Computed values

Formula & Symmetry & System & Method & Remark & Result \\
\hline
Si7Ge3Sn4 & P1, No. 1 & neutral V_Si (site 7 of 7), 28 atoms per supercell & HSE & - & theoretical gap between filled and empty levels 0.000 eV \\
NaCl-type tin(II) selenide & - & Nb_Sn, Nb doping level: 12.5% & GGA-PBEsol & doubtful: the moment doesn't fit the electron count, so bands are partly filled on this k-mesh & theoretical gap between filled and empty levels 0.000 eV \\
Se & P3121 & Be substituting for Se, 11.1% Be & HSE06+D3(BJ) & - & theoretical gap between filled and empty levels 0.000 eV \\
Mo2SSe2Te & P-6m2 & neutral S vacancy, 36-atom cell & r2SCAN+rVV10 & doubtful: the moment doesn't fit the electron count, so bands are partly filled on this k-mesh & theoretical gap between filled and empty levels 0.000 eV \\
RbZn4As3 & P4/mmm, No. 123 & neutral V_As (8-fold site), 32 atoms per supercell & GGA-PBEsol & - & theoretical gap between filled and empty levels 0.000 eV \\
In6NPAs4 & C2, No. 5 & - & r2SCAN+D4 & - & theoretical gap between filled and empty levels 0.025 eV \\
Hg3ZnTe4 & Amm2, No. 38 & Tl_Hg (site 1 of 2), substituted fraction x = 1/12 & r2SCAN+D3(BJ) & - & theoretical gap between filled and empty levels 0.000 eV \\
SrCaSn & P31m, No. 157 & neutral V_Sn (next to 6 Ca and 3 Sr), 27 atoms per supercell & HSE & doubtful: the moment doesn't fit the electron count, so bands are partly filled on this k-mesh & theoretical gap between filled and empty levels 0.000 eV; net spin moment of the cell 1 μB; largest spin moment on one atom 0.020 μB \\
SnGeSSe3 & C2/m, No. 12 & - & vdW-DF3-opt1 & - & theoretical gap between filled and empty levels 0.000 eV \\
Cs7Fe4F15 & P21/c, No. 14 & Al_Fe (site 1 of 2), substituted fraction x = 1/8 & HSE & - & theoretical gap between filled and empty levels 0.512 eV; net spin moment of the cell 27 μB; largest spin moment on one atom 3.618 μB \\
Rb2AgCuBr4Cl2 & I4/mmm, No. 139 & Te_Cl, substituted fraction x = 1/8 & WC & - & theoretical gap between filled and empty levels 0.000 eV \\
Ag3VTe4 & Pmn21, No. 31 & Br_Te (site 3 of 3), substituted fraction x = 1/16 & HSE & doubtful: the moment doesn't fit the electron count, so bands are partly filled on this k-mesh & theoretical gap between filled and empty levels 0.000 eV; net spin moment of the cell 1.5 μB; largest spin moment on one atom 1.848 μB \\
4H-stannic sulfide & - & Mo_Sn, substituted fraction x = 1/8 & HSE & - & theoretical gap between filled and empty levels 0.804 eV; net spin moment of the cell 2 μB; largest spin moment on one atom 1.617 μB \\
In4Ga3As6Sb & Cm, No. 8 & Sn_As (site 2 of 6), substituted fraction x = 1/18 & HSE & - & theoretical gap between filled and empty levels 0.000 eV \\
Ba3CaFe2O9 & P-3m1 & Cu substituting for Fe, 1 in 6 & HSE & - & theoretical gap between filled and empty levels 1.073 eV; net spin moment of the cell 3 μB; largest spin moment on one atom 2.725 μB \\
3C-carborundum & F-43m, No. 216 & vanadium substituting for Si, V doping level: 12.5% & HSE & - & theoretical gap between filled and empty levels 1.243 eV; net spin moment of the cell 1 μB; largest spin moment on one atom 0.992 μB \\
GeAs2Te4 & R-3m & Mn substituting for Te (3-fold site), 1 in 16 & rev-vdW-DF2 & doubtful: the moment doesn't fit the electron count, so bands are partly filled on this k-mesh & theoretical gap between filled and empty levels 0.000 eV \\
GdH2O2Cl & P21/m & neutral Gd vacancy, 24-atom cell & DD-r2SCANH & - & theoretical gap between filled and empty levels 3.943 eV; net spin moment of the cell 22 μB; largest spin moment on one atom 6.956 μB \\
In3Ga4AlSb8 & Pm, No. 6 & neutral In_i, 32 atoms per supercell & GGA-PBEsol & - & theoretical gap between filled and empty levels 0.000 eV \\
In5As4Sb & Cm, No. 8 & - & HSE & - & theoretical gap between filled and empty levels 0.091 eV \\
Ni3Sb4O6F6 & I-43m & N substituting for O, 1 in 12 & r²SCAN & not the ground state & theoretical gap between filled and empty levels 0.322 eV \\
vanadium(III) oxyfluoride (VOF) & Pnma, No. 62 & N_O, substituted fraction x = 1/8 & GGA-PBEsol & - & theoretical gap between filled and empty levels 0.000 eV \\
GeBi4Te7 & P-3m1, No. 164 & Hg_Bi (site 1 of 2), substituted fraction x = 1/12 & HSE & - & theoretical gap between filled and empty levels 0.000 eV \\
SiSn & P3m1, No. 156 & Bi_Sn (site 1 of 4), substituted fraction x = 1/16 & HSE & - & theoretical gap between filled and empty levels 0.000 eV \\
chalcopyrite silver aluminum ditelluride & - & Ti_Al, substituted fraction x = 1/8 & GGA-PBEsol & - & theoretical gap between filled and empty levels 0.000 eV \\
In6GaAs7 & I-4m2, No. 119 & neutral V_As (site 2 of 4), 28 atoms per supercell & GGA-PBEsol & - & theoretical gap between filled and empty levels 0.000 eV \\
Mg3Cd3Zn2Se8 & P-4, No. 81 & Sb_Cd (site 2 of 2), substituted fraction x = 1/6 & optB88-vdW & - & theoretical gap between filled and empty levels 0.000 eV \\
CdHg6Te7 & R3m & neutral Te vacancy (site 2 of 7), 42-atom cell & LDA & - & theoretical gap between filled and empty levels 0.026 eV \\
GeSi5 & C2 & neutral Si vacancy (site 5 of 6), 48-atom cell & GGA-PBEsol & - & theoretical gap between filled and empty levels 0.000 eV \\
In5P2As3 & C2, No. 5 & Si_P, substituted fraction x = 1/6 & BLYP+D3(BJ) & - & theoretical gap between filled and empty levels 0.000 eV \\
strontium orthogermanate (Sr2GeO4) & P21/c, No. 14 & P_O (site 1 of 4), substituted fraction x = 1/16 & r²SCAN & - & theoretical gap between filled and empty levels 1.058 eV \\
HgZnSe2 & P3m1, No. 156 & Cd_Zn (site 4 of 4), substituted fraction x = 1/12 & GGA-PBEsol & - & theoretical gap between filled and empty levels 0.000 eV \\